crystal, symmetry, method, theoretical smallest direct gap [eV]
NaNSiO, #160, r2SCAN, 0.262